Computed values

Task: estimate the r²SCAN result for an O atom (bonded to 2 In and 1 Ga; 2.53 Å from the defect) at an O vacancy (charge +2; the missing O was bonded to 2 In and 2 Zn; nearest metals In at 2.4 Å, Zn at 2.4 Å, Zn at 2.5 Å, In at 2.7 Å and Ga at 3.4 Å) in a-InGaZnO4 at a low density of 5.24 g/cm³ (remark: not checked against measurements; a learned potential made the glass; without the cell's charged background, about 0.2 eV higher per unit of positive charge; with the core hole its sign may differ).
Answer: O 1s binding energy shift in the initial-state approximation, relative to the O mean in the pristine film 0.15 eV and defect-induced initial-state shift in the O 1s binding energy of the same atom 0.56 eV